Simulation summary

Task: estimate the PBE0-D3(BJ)//ωB97X-D3(BJ) result for the gas-phase dissociative electron attachment e⁻ + SiMe3(NH2) → SiMe2(NH2)⁻ + CH3 (remark: not checked against measurements).
Answer: thermochemical threshold E_th(0 K) 3.11 eV